Compound; Method; Remark; Result
In0.1875Al0.8125As0.5625Sb0.4375/In0.875Al0.125P0.75Sb0.25 on InAs(001); HSE06 + spin-orbit coupling; -; "ΔEc (In₀.₈₇₅Al₀.₁₂₅P₀.₇₅Sb₀.₂₅ relative to In₀.₁₈₇₅Al₀.₈₁₂₅As₀.₅₆₂₅Sb₀.₄₃₇₅) -0.566 eV; ΔEv (In₀.₁₈₇₅Al₀.₈₁₂₅As₀.₅₆₂₅Sb₀.₄₃₇₅ relative to In₀.₈₇₅Al₀.₁₂₅P₀.₇₅Sb₀.₂₅) -0.0197 eV; computed Eg(In₀.₁₈₇₅Al₀.₈₁₂₅As₀.₅₆₂₅Sb₀.₄₃₇₅) 1.39 eV; computed Eg(In₀.₈₇₅Al₀.₁₂₅P₀.₇₅Sb₀.₂₅) 0.801 eV"
SrTi₀.₇₅Ge₀.₂₅O₃–KTa₀.₇₅Nb₀.₂₅O₃ heterointerface (substrate: SrTiO₃(001)); a dielectric-dependent hybrid + spin-orbit coupling; this method failed a lab check: barrier for electrons; ΔEc (KTa₀.₇₅Nb₀.₂₅O₃ relative to SrTi₀.₇₅Ge₀.₂₅O₃) -0.372 eV
Zn₀.₃₇₅Cd₀.₆₂₅Se–Zn₀.₅₆₂₅Cd₀.₄₃₇₅Se₀.₆₂₅Te₀.₃₇₅ heterointerface (substrate: InP(001)); HSE06 + spin-orbit coupling; -; "ΔEc (Zn₀.₅₆₂₅Cd₀.₄₃₇₅Se₀.₆₂₅Te₀.₃₇₅ relative to Zn₀.₃₇₅Cd₀.₆₂₅Se) 0.327 eV; ΔEv (Zn₀.₃₇₅Cd₀.₆₂₅Se relative to Zn₀.₅₆₂₅Cd₀.₄₃₇₅Se₀.₆₂₅Te₀.₃₇₅) -0.534 eV; computed Eg(Zn₀.₃₇₅Cd₀.₆₂₅Se) 1.62 eV; computed Eg(Zn₀.₅₆₂₅Cd₀.₄₃₇₅Se₀.₆₂₅Te₀.₃₇₅) 1.41 eV"
Al₀.₉₃₇₅Ga₀.₀₆₂₅P–Al₀.₃₇₅Ga₀.₆₂₅P heterointerface (substrate: GaP(001)); HSE06 + spin-orbit coupling; -; "ΔEc (Al₀.₃₇₅Ga₀.₆₂₅P relative to Al₀.₉₃₇₅Ga₀.₀₆₂₅P) 0.350 eV; ΔEv (Al₀.₉₃₇₅Ga₀.₀₆₂₅P relative to Al₀.₃₇₅Ga₀.₆₂₅P) -0.338 eV; computed Eg(Al₀.₉₃₇₅Ga₀.₀₆₂₅P) 2.20 eV; computed Eg(Al₀.₃₇₅Ga₀.₆₂₅P) 2.21 eV"